DFT results

r²SCAN run on SrCu3Al2 (Cmcm) finished: R at λ = 450 nm = 51 %, R at λ = 550 nm = 58 %, R at λ = 633 nm = 58 %, R at λ = 650 nm = 58 %
r2SCAN+rVV10 run on RbLiInBr3 (P21/m) finished: nearest-neighbour Li–Br distance = 2.47 Å, nearest-neighbour In–Br distance = 2.94 Å, nearest-neighbour Rb–Br distance = 3.37 Å